C22H20Ag2F6N4O6S2 (space group P-1) | r²SCAN+rVV10 | elastic constant (C24) -6.3 GPa | elastic constant (C25) 3.3 GPa | elastic constant (C26) -4.7 GPa | elastic constant (C34) -4.2 GPa | elastic constant (C35) 3.1 GPa | elastic constant (C36) -3.1 GPa
LaIn₂Ge₂ (space group P-3m1, trigonal) | r2SCAN meta-GGA | states at the Fermi level per eV per atom of its element (La 5d) 0.55 | states at the Fermi level per eV per atom of its element (La 4f) 0.087 | states at the Fermi level per eV per atom of its element (In 5s) 0.18 | states at the Fermi level per eV per atom of its element (In 5p) 0.17 | states at the Fermi level per eV per atom of its element (Ge 4s) 0.040 | states at the Fermi level per eV per atom of its element (Ge 4p) 0.18